DFT results

r2SCAN+rVV10 predicts that Fe(Ir) (next to 6 Ir, 2 Ru and 5 Si) in Ir3RuSi2 (space group Pmc21, no. 26) (1-in-12 replacement) has a mean density of states in a window of roughly ±0.4 eV centred on EF of 0.482 states/eV per atom, a near-EF spin polarization of -0.84 %, a net spin magnetization integrated over the cell of 2.937 μB and a largest on-site spin moment of 2.938 μB. r2SCAN predicts that S substituting for Se (next to 3 Pd) in PtPd2Te4Se2 (space group Cm) (1 in 6) (remark: doubtful: the average over energy may be far from the value at the Fermi level itself, and can even change the other way) has a mean density of states in a window of roughly ±0.4 eV centred on EF of 0.365 states/eV per atom. PBEsol predicts that As6SSeSn8 (space group Immm, no. 71) has a mean density of states in a window of roughly ±0.4 eV centred on EF of 0.437 states/eV per atom, a maximum phonon frequency at Γ (simulation cell) of 164.8 cm⁻¹ and a Sn4As3S–Sn4As3Se mixing energy (Cmmm endmembers as reference) of 1.006 meV/atom. HSE12s gives Ag2Pd (space group Pnma, no. 62) a mean density of states in a window of roughly ±0.4 eV centred on EF of 0.246 states/eV per atom. HSE06 gives Ba3MgSe8Y3 (space group R-3m, no. 166) a mean density of states in a window of roughly ±0.4 eV centred on EF of 0.200 states/eV per atom. r2SCAN predicts that YIrSi3 (space group I4mm) has a mean density of states in a window of roughly ±0.4 eV centred on EF of 0.266 states/eV per atom. LDA gives MoO6Sn2 (space group P42/mnm, no. 136) a mean density of states in a window of roughly ±0.4 eV centred on EF of 0.392 states/eV per atom, a near-EF spin polarization of 25.08 % and a largest on-site spin moment of 0.852 μB. r2SCAN predicts that Ti4AlN2O (space group Amm2) has a mean density of states in a window of roughly ±0.4 eV centred on EF of 0.457 states/eV per atom. r2SCAN+SOC gives Ge(As) in AsB2InP2 (space group P3m1, no. 156) (1-in-4 replacement) a mean density of states in a window of roughly ±0.4 eV centred on EF of 0.088 states/eV per atom. TM predicts that Pt substituting for Pd (site 2 of 3) in La2Pd4AuSb3 (space group C222) (1 in 12) has a mean density of states in a window of roughly ±0.4 eV centred on EF of 0.450 states/eV per atom. r2SCAN predicts that I substituting for Te in Y3SnTe2 (space group Immm) (25% I) has a mean density of states in a window of roughly ±0.4 eV centred on EF of 0.432 states/eV per atom. mBEEF gives Fe2MoTi3 (space group P4/mmm, no. 123) a mean density of states in a window of roughly ±0.4 eV centred on EF of 0.626 states/eV per atom. r2SCAN gives Nb9SeS8 (space group R3m) (far pair) a mean density of states in a window of roughly ±0.4 eV centred on EF of 0.588 states/eV per atom and a pair interaction energy (negative = attractive) of -0.052 eV. HSE06 predicts that Fe(Co) in Al4CoRu3 (space group P4/mmm, no. 123) (1-in-4 replacement) has a mean density of states in a window of roughly ±0.4 eV centred on EF of 0.510 states/eV per atom. r2SCAN+rVV10 gives IrPtTe6 (space group R-3, no. 148) a mean density of states in a window of roughly ±0.4 eV centred on EF of 0.383 states/eV per atom. N12 predicts that V(Sc)× in Ga5MoSc2 (space group I4mm, no. 107) (32 atoms per supercell) has a mean density of states in a window of roughly ±0.4 eV centred on EF of 0.435 states/eV per atom. LDA+U predicts that Y(Ca) in Ca2Mg9Sr (space group R-3m, no. 166) (1-in-8 replacement) has a mean density of states in a window of roughly ±0.4 eV centred on EF of 0.652 states/eV per atom. r2SCAN+rVV10 gives Fe7Ir (space group I4/mmm, no. 139) a mean density of states in a window of roughly ±0.4 eV centred on EF of 0.644 states/eV per atom, a near-EF spin polarization of -43.57 % and a largest on-site spin moment of 2.923 μB. MS-PBEl gives Pb(Mg) (6-fold site) in Mg5Sr (space group P6/mmm, no. 191) (1.67% Pb doping) a mean density of states in a window of roughly ±0.4 eV centred on EF of 0.535 states/eV per atom. LDA predicts that AuBaP (space group P63/mmc, no. 194) has a mean density of states in a window of roughly ±0.4 eV centred on EF of 0.197 states/eV per atom. r2SCAN gives BaNSnSr2 (space group P2/m, no. 10) a mean density of states in a window of roughly ±0.4 eV centred on EF of 0.849 states/eV per atom. BLYP gives ordered Ta0.5Nb0.5C (space group R3m, no. 160) a mean density of states in a window of roughly ±0.4 eV centred on EF of 0.355 states/eV per atom. PBEsol gives Li(Zn) in Ga3La2Rh4Zn (space group P-4m2, no. 115) (1-in-4 replacement) a mean density of states in a window of roughly ±0.4 eV centred on EF of 0.485 states/eV per atom. HSE12s gives C(i)× in AlSnTi2 (space group P4/mmm, no. 123) (32 atoms per supercell) a mean density of states in a window of roughly ±0.4 eV centred on EF of 0.504 states/eV per atom. PBEsol predicts that Ba3Mg6Cu2AgIn3 (space group Fmm2) has a mean density of states in a window of roughly ±0.4 eV centred on EF of 0.633 states/eV per atom. HSE06 predicts that Ag5Pt7 (space group C2/m, no. 12) has a mean density of states in a window of roughly ±0.4 eV centred on EF of 0.449 states/eV per atom. r2SCAN+SOC gives SrMg6Al2 (space group P4/mmm) a mean density of states in a window of roughly ±0.4 eV centred on EF of 0.372 states/eV per atom. HSEsol gives Al5Mo (space group R-3c, no. 167) a mean density of states in a window of roughly ±0.4 eV centred on EF of 0.225 states/eV per atom. LDA (VWN) predicts that Au2Mg4Ni (space group R-3m, no. 166) has a mean density of states in a window of roughly ±0.4 eV centred on EF of 0.368 states/eV per atom. HISS predicts that ordered TiSi0.75Ge0.25 (space group P2/m, no. 10) has a mean density of states in a window of roughly ±0.4 eV centred on EF of 0.363 states/eV per atom. HSE06 gives Li substituting for W in WP2 (space group Cmc21) (8.33% Li) a mean density of states in a window of roughly ±0.4 eV centred on EF of 0.144 states/eV per atom. HSE06 gives Ir(Co) (site 3 of 3) in Co5Mn3Ni2 (space group P4/mmm, no. 123) (20% Ir doping) (remark: not the ground state) a mean density of states in a window of roughly ±0.4 eV centred on EF of 0.361 states/eV per atom and a near-EF spin polarization of -16.69 %.